Simulation summary

Ag4Bi3InS8 in R-3m, No. 166 by r2SCAN → occupied In 5s band center relative to the Fermi level -6.37 eV, In 5p PDOS per atom integrated over occupied states 1.5, S 3p PDOS per atom integrated over occupied states 4.8, occupied S 3p band center relative to the Fermi level -3.18 eV
Tl2MnSb2S6 in C2/m, No. 12 by r²SCAN+rVV10 → occupied Sb 5s band center relative to the Fermi level -8.80 eV, Sb 5p PDOS per atom integrated over occupied states 2.3, S 3p PDOS per atom integrated over occupied states 4.6, occupied S 3p band center relative to the Fermi level -3.23 eV
La3GeSe2 in Immm, No. 71 by r²SCAN+rVV10 → occupied Ge 4p band center relative to the Fermi level -1.46 eV, Se 4p PDOS per atom integrated over occupied states 4.5, occupied Se 4p band center relative to the Fermi level -4.11 eV
La2Ni4InSb3 in P-4m2 by r2SCAN → occupied Sb 5p band center relative to the Fermi level -3.68 eV
Ba2CaYTe4 in P2/m by r²SCAN+rVV10 → occupied Te 5p band center relative to the Fermi level -3.68 eV
CuIn2Se4 in I-4, No. 82 by r²SCAN+rVV10 → occupied Se 4p band center relative to the Fermi level -2.52 eV
PaCuP2 in I4/mmm, No. 139 by r2SCAN → occupied P 3p band center relative to the Fermi level -4.18 eV
La6PtAs2S3 in C2/m, No. 12 by r²SCAN+rVV10 → occupied As 4s band center relative to the Fermi level -10.40 eV, As 4p PDOS per atom integrated over occupied states 3.7, occupied As 4p band center relative to the Fermi level -2.41 eV, S 3p PDOS per atom integrated over occupied states 4.6, occupied S 3p band center relative to the Fermi level -4.36 eV
LiYbAs in Pnma, No. 62 by r2SCAN → occupied As 4p band center relative to the Fermi level -3.29 eV
La2Ni3AgAs4 in P-4m2 by r2SCAN → occupied Ag 4d band center relative to the Fermi level -5.67 eV, As 4s PDOS per atom integrated over occupied states 1.6, occupied As 4s band center relative to the Fermi level -11.64 eV, As 4p PDOS per atom integrated over occupied states 3.7, occupied As 4p band center relative to the Fermi level -3.93 eV
TiSnAs in P4/nmm, No. 129 by r2SCAN → occupied As 4s band center relative to the Fermi level -11.50 eV, As 4p PDOS per atom integrated over occupied states 3.8, occupied As 4p band center relative to the Fermi level -3.48 eV
EuNi2P2 in I4/mmm by r2SCAN → occupied P 3p band center relative to the Fermi level -4.70 eV
AgBiAuTe3 in P21/m, No. 11 by r²SCAN+rVV10 → occupied Au 5d band center relative to the Fermi level -4.53 eV, Te 5s PDOS per atom integrated over occupied states 1.9, occupied Te 5s band center relative to the Fermi level -11.17 eV, Te 5p PDOS per atom integrated over occupied states 4.4, occupied Te 5p band center relative to the Fermi level -2.67 eV
Cu2AlSeS2 in Cc, No. 9 by r2SCAN → occupied S 3p band center relative to the Fermi level -3.74 eV
YbZn2P2 in P-3m1 by r2SCAN → occupied P 3p band center relative to the Fermi level -4.00 eV
filled skutterudite LaRu4As12 in Im-3, No. 204 by r2SCAN → occupied As 4s band center relative to the Fermi level -10.73 eV, As 4p PDOS per atom integrated over occupied states 3.3, occupied As 4p band center relative to the Fermi level -3.20 eV